DFT results

According to r²SCAN+rVV10, the band of the antisymmetric C-H stretch of CH3 bonded to C (2 modes per cell) at the reacting site after the step (O)2Hf(NEtMe)2* + H2O → (O)2Hf(NEtMe)(OH)* + HNEtMe (earlier: Hf(NEtMe)4 binds at O-H and loses NEtMe as HNEtMe, then the grafted group loses NEtMe as HNEtMe to another O-H) on a-SiO₂ surface at a coverage of 4.1 OH/nm² (simulation cell of 1.5 nm²) (remark: not checked against measurements; one small patch, and a learned potential made the glass; the product may have lower forms) has an IR band intensity per simulation cell (electric field along the surface normal) of 5.7 km/mol.